Computed values

| Crystal | Symmetry | System | Theory | Result |
|---|---|---|---|---|
| CaMgNi2H6 | Fm-3m, #225 | - | GGA-PBEsol | line resistivity at 8 nm linewidth and 300 K (square cross-section) 10.8 μΩ·cm |
| Tl2PtI6 | P21/c | - | r2SCAN+rVV10 | mass density 7.00 g/cm³; E_hull (compound itself excluded from the hull) -40 meV/atom; cohesive energy (E_coh) 2.63 eV atom⁻¹ |
| CClF3 | R3m, #160 | - | BSE on r2SCAN | Cl K-edge linear dichroism 1.02 Mb; E_CBM − E_peak for the first Cl K-edge XANES peak (BSE) 7.0 eV |
| BaCuScS3 | Cmcm, #63 | - | strained cells' stresses (r2SCAN) | input longitudinal modulus for the AMSET calculation 116 GPa |
| (010)-oriented Cs6TlGaSb4 surface | P-1, #2 | - | r²SCAN | surface energy 0.17 J m⁻² |
| MgAlSiAs3 | C2221, #20 | temperature: 300 | Boltzmann equation in r2SCAN | isotropic average of the lattice thermal conductivity at 300 K at the r2SCAN level 27.3 W/(m·K); κ_lat along the lowest-conductivity axis (T = 300 K, BTE, r²SCAN) 23.45 W/(m·K); κph anisotropy ratio (max/min, 300 K, r2SCAN-BTE) 1.30; average frequency-normalised phonon linewidth at 300 K (Boltzmann transport, r2SCAN) 0.44 %; wave-like tunneling fraction of the lattice thermal conductivity at 300 K from the Boltzmann transport equation with r2SCAN 0.37 % |
| Cs4CdZnSn2 | P42/m | (001) surface | r2SCAN+rVV10 | surface energy 0.20 J m⁻² |
| Ti3NbMo2C6 | C2/m | - | r²SCAN | shear modulus 204 GPa; elastic modulus 499 GPa |
| SOF2 | P212121, #19 | - | optB86b-vdW | average volume per atom 16.4 Å3/atom |
| Sn3TeSe2 | Pnma, #62 | temperature: 600, bands: hse06, carriers: electrons, doping: 19 | phonons at Γ and the response to a field (r2SCAN+rVV10) | static relative permittivity supplied to AMSET 33.0; effective polar-optical-phonon (POP) energy 19 meV |
| Hf31C16N16 | R3m | wavelength: 633, thickness: 10 | r²SCAN | CIE a* -2; CIE 1976 colour parameter b* -2; CIELAB chroma C*ab 3; integrated solar absorptance A_sol of an optically flat surface 45 %; daylight transmittance at a film thickness of 10 nm 59 %; width of the hyperbolic energy window 0.00 eV |
| AuGa2 | Fm-3m | (110) surface | r²SCAN | surface energy 0.82 J m⁻² |